First-principles data

r2SCAN+rVV10 run on alpha-cristobalite SiO2 (101) surface carrying 4.9 × 10¹⁴ single silanols/cm², band of the rock of CH3 bonded to Hf (the lower in wavenumber of 2 such; one mode per cell) at the reacting site after the step O-H* + HfCp2Me2 → O-Hf(C5H5)2Me* + CH4, 1.6 nm² cell (remark: such values missed their lab check in r2SCAN+rVV10; the product may have lower forms; less sure, as it couples to atoms that were held) finished: ω_harm = 587 1/cm, harmonic vibrational frequency upon H-to-D isotopic substitution = 446 1/cm
r2SCAN+rVV10 run on OH-covered monoclinic HfO2(-111) (2.3 terminal OH nm⁻², 2.3 bridging OH nm⁻²), gain peak (mostly the bend of CH bonded to two C and Hf; the highest in wavenumber of 4 such) in the infrared difference spectrum (after less before, reacting groups only, field normal to the surface, 20 cm-1 line width) of the step O-H* + HfCp2Cl2 → O-Hf(C5H5)2Cl* + HCl, 1.3 nm² cell (remark: such values missed their lab check in r2SCAN+rVV10; other bonds also changed, which the equation doesn't show; the product may have lower forms) finished: ω_harm = 1477 1/cm